* Mn2CoIn (F-43m): DFT (PBEsol) (remark: doubtful) atomic volume 13 Å³/atom